DFT results

O1 Sc6 Y2 (I4/mmm); DFT-r2SCAN; elongation of the equilibrium shape: 1.01; flatness of the equilibrium shape: 1; share of the equilibrium shape on its main form of face: 35 %; mean surface energy of the equilibrium shape: 1.055 J/m²; formation energy of a 5 nm particle: -0.408 eV per atom; sphericity of the equilibrium shape: 0.96
As3 Ga4 Sb1 (P-43m), sulfur atom occupying an arsenic lattice site; a hydrogen-like model (on r2SCAN+rVV10's band mass) (remark: a hydrogen-like estimate); defect's deepest level by HSE06, from the nearer band edge: 0.01 eV; S's donor level below the conduction-band bottom, by HSE06: 0.01 eV
Br3 Rb1 Zn1 (C2/c); DFT-HSE06; computed least direct gap: 4.29 eV
Pd5 Si1 (C2/m); DFT-r2SCAN; density: 10.65 g/cm³; energy above competing phases: 9 meV/atom; cohesive energy: 4.60 eV/atom; states at Fermi level: 0.47 per eV per atom; vs expt.: Pd5 Si1 (monoclinic, P21): density 10.76 g/cm³ (calculated from X-ray cell)
O23 Pb24 Te1 (Amm2), (010) slab; r2SCAN+rVV10; surface energy: 0.7 J/m2
La2 Pt3 Si1 (R-3m); DFT-r2SCAN; bulk modulus: 143 GPa
Pd2 Si1 Y1 (Pnma), (301) slab; DFT-r2SCAN; surface energy: 1.5 J/m2
Ce3 O16 Zr5 (C222); r2SCANh; volume: 12 Å³/atom
Ir1 La1 Y2 (Pnma); DFT-r2SCAN; elongation of the equilibrium shape: 1.13; flatness of the equilibrium shape: 1.08; share of the equilibrium shape on its main form of face: 19 %; mean surface energy of the equilibrium shape: 0.99 J/m²; formation energy of a 5 nm particle: -0.353 eV per atom; sphericity of the equilibrium shape: 0.97
Sr6Nb2O11 (P1); DFT-HSE06; computed least direct gap: 5.12 eV
BaLa2O4 (Fd-3m); DFT-r2SCAN; volume: 21 Å³/atom
CuInSnS4 (Imma); DFT-r2SCAN; density: 4.85 g/cm³; energy above competing phases: -17 meV/atom; cohesive energy: 3.65 eV/atom; vs expt.: CuInSnS4 (cubic, Fd-3m): density 4.906 g/cm³ (calculated from X-ray cell)